[ωB97X-D3(BJ)] gaseous Ni(MeCp)(allyl)⁻, doublet, anion of: (allyl)(methylcyclopentadienyl)nickel: energy of zero-point vibrations = 4.836 eV
[RPBE//rev-vdW-DF2] reaction C2* → 2 C* on Ru(0001) precovered with 11.8 F per nm², supercell area of 1.02 nm² (remark: the barrier may be too high, as the path starts above the reactants' lowest state): E_a,rev (from separately adsorbed products) = 1.87 eV, change in apparent activation energy relative to the clean surface, both measured from the gas phase = 3.36 eV
[PBE0-D3(BJ) on r2SCAN+rVV10 geometries] amorphous SiOCN with 11 at.% H (Si40O40N18C10H14 model), reaction Si-N + HF → Si-F + H-N of one molecule with one Si-N bond, attack at Si bearing 2 O and 2 N, one 1.72 Å bond chosen as representative, leaving N attached to 3 Si with its other bonds 122° and 127° from it (remark: the glass is a bond-switching model; the attacked bond doesn't fully break): calculated E_g(Γ) at the transition state = 5.89 eV, calculated supercell band gap at Γ in the product state = 5.82 eV
[r2SCAN + T-matrix and Boltzmann transport] α-aluminum(III) oxide in R-3c, point defect Sb_Al, neutral, defect concentration 1 × 10²⁰ cm⁻³ (remark: this method missed its lab check): average mass-only phonon-defect scattering rate at 2 THz = 1.2 ns⁻¹, average mass-only phonon-defect scattering rate at 3 THz = 11 ns⁻¹, average mass-only phonon-defect scattering rate at 4 THz = 100 ns⁻¹, average mass-only phonon-defect scattering rate at 6 THz = 150 ns⁻¹, average mass-only phonon-defect scattering rate at 8 THz = 78 ns⁻¹, average mass-only phonon-defect scattering rate at 12 THz = 43 ns⁻¹